## Hf4AgAuN2 (space group Amm2)
DFT-r2SCAN results
number of 5d electrons per hafnium atom in filled states: 2.8
DOS-weighted average of E − EF over occupied Hf 5d states: -3.03 eV
number of 4d electrons per silver atom in filled states: 9.7
DOS-weighted average of E − EF over occupied Ag 4d states: -5.37 eV
number of 5d electrons per gold atom in filled states: 9.5
DOS-weighted average of E − EF over occupied Au 5d states: -5.10 eV